Computed values

With LAK on r2SCAN geometries, we obtain for an O atom (bonded to 2 Ga and 1 Zn; 2.63 Å from the defect) at an O vacancy holding one H (charge -1; as H on metal; the missing O was bonded to 2 Ga and 1 Zn; nearest metals Ga at 1.4 Å, Ga at 2.0 Å, Zn at 2.0 Å, Ga at 3.3 Å and Ga at 3.5 Å) in amorphous ternary oxide containing gallium and zinc in a mole ratio of 1 to 1 (remark: such values missed their lab check; a learned potential made the glass; metals trap two of the electrons; includes a lasting rearrangement of the glass) a quadrupole coupling C_Q of ¹⁷O of 5.29 MHz. With DFT (r2SCAN), we obtain for an O atom (neighbours Zn at 1.94 Å (which has 4 O), In at 2.14 Å (5 O), In at 2.19 Å (6 O), Zn at 2.50 Å (4 O); 2.73 Å from the defect) at interstitial H (charge -1; as H on metal; nearest metals Zn at 1.6 Å, Zn at 1.7 Å, Zn at 3.2 Å, Zn at 3.2 Å and Zn at 3.2 Å) in amorphous ternary oxide containing indium and zinc in a mole ratio of 1 to 2 (remark: such values missed their lab check; a learned potential made the glass; usually not the lowest form at this charge) a quadrupole coupling C_Q of ¹⁷O of -2.30 MHz and a field-gradient asymmetry η of 0.70. With r2SCAN with semicore states, we obtain for an O atom (bonded to 2 In and 2 Ga at 1.94 to 2.34 Å) in amorphous ternary oxide containing indium and gallium in a mole ratio of 3 to 1 (defect-free, quenched sample 7) (remark: such values missed their lab check; a learned potential made the glass) a quadrupole coupling C_Q of ¹⁷O of 2.22 MHz. With DFT (r2SCAN), we obtain for an O atom (bonded to 3 Ga; 3.07 Å from the defect) at an O vacancy with two H 4.0 and 5.8 Å away (charge +2; as one H on metal and a hydroxyl; the missing O was bonded to 3 Ga; the metals nearest to the vacant site are Ga at 2.1 Å, Ga at 2.2 Å, Ga at 2.6 Å, Ga at 2.8 Å and Ga at 3.0 Å) in amorphous ternary oxide containing indium and gallium in a mole ratio of 1 to 5 (remark: such values missed their lab check; a learned potential made the glass; includes a lasting rearrangement of the glass) a quadrupole coupling C_Q of ¹⁷O of 6.32 MHz and a field-gradient asymmetry η of 0.48. With HSE06 on r2SCAN geometries, we obtain for an O atom (bonded to 2 In and 1 Ga; 2.85 Å from the defect) at an O vacancy (charge +2; the missing O was bonded to 2 In, 1 Ga and 1 Zn; nearest metals In at 2.3 Å, Zn at 2.3 Å, In at 2.9 Å, Ga at 2.9 Å and Ga at 3.4 Å) in amorphous indium gallium zinc oxide with an atomic ratio of In:Ga:Zn = 2:3:1 (remark: such values missed their lab check; a learned potential made the glass) a quadrupole coupling C_Q of ¹⁷O of 5.34 MHz. Calculations on an O atom (bonded to 2 Ga and 1 Zn; 3.01 Å from the defect) at interstitial H (charge -1; as H on metal; nearest metals Ga at 1.6 Å, Ga at 2.5 Å, Zn at 2.6 Å, Ga at 2.9 Å and Ga at 3.1 Å) in amorphous ternary oxide containing gallium and zinc in a mole ratio of 2 to 1 with DFT (r2SCAN) (remark: such values missed their lab check; a learned potential made the glass; usually not the lowest form at this charge) yield a quadrupole coupling C_Q of ¹⁷O of 5.27 MHz and a field-gradient asymmetry η of 0.43. Calculations on an O atom (bonded to 3 Ga; 3.00 Å from the defect) at an O vacancy (charge 0; the missing O was bonded to 3 Ga; nearest metals Ga at 1.6 Å, Ga at 1.7 Å, Ga at 1.8 Å, Ga at 3.2 Å and Ga at 3.4 Å) in non-crystalline Ga2O3 with LAK on r2SCAN geometries (remark: such values missed their lab check; a learned potential made the glass) yield a quadrupole coupling C_Q of ¹⁷O of 5.92 MHz. Calculations on an O atom (bonded to 4 Ga at 1.87 to 2.22 Å) in amorphous ternary oxide containing indium and gallium in a mole ratio of 1 to 2 (defect-free, quenched sample 7) with LAK on r2SCAN geometries (remark: such values missed their lab check; a learned potential made the glass) yield a quadrupole coupling C_Q of ¹⁷O of 2.45 MHz.